{"formula": "α-cristobalite SiO2(101) with 4.9 single silanols per nm²", "case": "band of the bend of OH bonded to Hf and Si (one mode per cell) at the reacting site after the step La-O-H* + HfCl4 → La-O-HfCl3* + HCl (earlier: LaCp3 binds at O-H and loses Cp as CpH, then H2O replaces the grafted group's Cp with OH, releasing CpH (twice)), 1.6 nm² cell", "xc": "rev-vdW-DF2", "remark": "not checked against measurements; the product may have lower forms", "infrared intensity per cell for polarization perpendicular to the surface [km/mol]": 130}
{"formula": "Si(100)-(2×1) with the dangling bond of each dimer atom saturated by H", "case": "band of the Si-H stretch of SiH bonded to three Si (the higher in wavenumber of 2 such; 2 modes per cell) at the reacting site after the step Si-H* + Mo(NtBu)2(NMe2)2 → Si-Mo(NtBu)2(NMe2)* + HNMe2, lateral cell size 1.2 nm²", "xc": "rev-vdW-DF2", "remark": "not checked against measurements; the product may have lower forms", "infrared intensity per cell for polarization perpendicular to the surface [km/mol]": 16}